Task: estimate the r2SCAN+rVV10 result for LaBaNaBr6 (P-31c).
Answer: occupation n_5p per Ba atom 6.0, barycentre of the filled part of the Ba 5p band referenced to the valence band edge Ev -11.01 eV, occupation n_5d per La atom 1.6, occupation n_4f per La atom 0.2, barycentre of the filled part of the La 4f band referenced to the valence band edge Ev -0.55 eV and occupation n_4p per Br atom 5.6

Q: What does r2SCAN give for CaPdBN (P4/nmm)?
A: The occupation n_4d per Pd atom is 9.2, the normalized first moment of the occupied Pd 4d projected density of states about EF is -3.91 eV, the occupation n_2p per B atom is 2.0, the normalized first moment of the occupied B 2p projected density of states about EF is -5.33 eV, the occupation n_2p per N atom is 4.4 and the normalized first moment of the occupied N 2p projected density of states about EF is -4.25 eV.